Calculated properties

At the r2SCAN+U level, NaCrHfO4 (space group Imma) shows a size of the spin moment per chromium atom with spin-orbit interaction included of 2.49 μB. According to r2SCAN meta-GGA, Rb2NpNbO6 (space group Fm-3m) has a size of the spin moment per neptunium atom with spin-orbit interaction included of 1.70 μB. At the r2SCAN meta-GGA level, ZnAuF6 (space group R-3) shows a size of the spin moment per gold atom with spin-orbit interaction included of 0.40 μB. According to r2SCAN+U, PaPuV2O8 (space group P1) has a size of the spin moment per plutonium atom with spin-orbit interaction included of 3.46 μB and a total spin mag. moment incl. SO coupling of 6.84 μB per formula unit. According to r2SCAN meta-GGA, LiNp5S8 (space group P1) has a size of the spin moment per neptunium atom with spin-orbit interaction included of 3.53 μB and a total spin mag. moment incl. SO coupling of 19.37 μB per formula unit. According to r2SCAN+rVV10, Na3CeSb2Te6 (space group C2/m) has a size of the spin moment per cerium atom with spin-orbit interaction included of 1.01 μB. According to r2SCAN meta-GGA, Hf6CrIn2 (space group P-62m) has a size of the spin moment per chromium atom with spin-orbit interaction included of 2.42 μB. At the r2SCAN meta-GGA level, CsNpF5 (space group C2/c) shows a size of the spin moment per neptunium atom with spin-orbit interaction included of 2.40 μB. According to r2SCAN meta-GGA, YWMnSi2 (space group I-4m2) has a size of the spin moment per tungsten atom with spin-orbit interaction included of 0.17 μB, a size of the spin moment per manganese atom with spin-orbit interaction included of 3.12 μB and a total spin mag. moment incl. SO coupling of 2.57 μB per formula unit. At the r2SCAN+rVV10 level, CuSb2F8 (space group C2/m) shows a size of the spin moment per copper atom with spin-orbit interaction included of 0.74 μB. According to r2SCAN+U, Rb3Pu2Br8 (space group C2/m) has a size of the spin moment per plutonium atom with spin-orbit interaction included of 5.04 μB and a total spin mag. moment incl. SO coupling of 10.73 μB per formula unit. At the r2SCAN meta-GGA level, FeIrP (space group F-43m) shows a size of the spin moment per iron atom with spin-orbit interaction included of 2.02 μB.